Calculated properties

According to harmonic transition-state theory on rev-vdW-DF2, the reaction Ru(tmm)* → Ru(CH2C(CH)CH2)* + H* on Ru(10-11) (tmm: trimethylenemethane) (remark: this method missed its lab check on barriers) has a log10 of the forward rate constant in s⁻¹ (200 °C) of 10.2, a log10 of the forward rate constant in s⁻¹ (300 °C) of 10.7, a log10 of the forward rate constant in s⁻¹ (400 °C) of 11.0 and a log10 of the backward rate constant in s⁻¹ (300 °C, per site at unit coverages) of 7.3.